DFT results

Task: estimate the hybrid DFT (HSE06) result for Mo on In's site in In3AlAs4 (P-43m) (an ordered alloy, with the pure elements as reservoirs) (remark: a hybrid suits this metal reservoir poorly; not checked against measurements).
Answer: E_form (EF at midgap) 2.10 eV, q minimizing the formation energy E_f(q) at EF = Eg/2 above the VBM 1 e, ΔEf(q = +1) with the Fermi energy at the VBM 1.58 eV and ΔEf(q = 0) with the Fermi energy at the VBM 2.41 eV

Task: estimate the hybrid DFT (HSE06) result for a magnesium-for-aluminum substitution (MgAl) in AlSb (Δμi = 0 for all elements, relative to the elemental phases) (remark: not checked against measurements).
Answer: E_form (EF at midgap) -0.01 eV, q minimizing the formation energy E_f(q) at EF = Eg/2 above the VBM -1 e, ΔEf(q = 0) with the Fermi energy at the VBM 0.69 eV and ΔEf(q = -1) with the Fermi energy at the VBM 0.87 eV

Q: What does rev-vdW-DF2 with HSE06 band edges give for Pt on Mg's site in MgO (Fm-3m) (with the pure elements as reservoirs) (remark: not checked against measurements)?
A: The E_form (EF at midgap) is 7.45 eV and the q minimizing the formation energy E_f(q) at EF = Eg/2 above the VBM is 1 e.

Q: What does hybrid DFT (HSE06) give for interstitial H in HfSiO4 (I41/amd) (with the pure elements as reservoirs) (remark: a lower state may be missing; not checked against measurements)?
A: The E_form (EF at midgap) is 0.93 eV, the q minimizing the formation energy E_f(q) at EF = Eg/2 above the VBM is 1 e, the ΔEf(q = +1) with the Fermi energy at the VBM is -2.67 eV and the ΔEf(q = -1) with the Fermi energy at the VBM is 6.81 eV.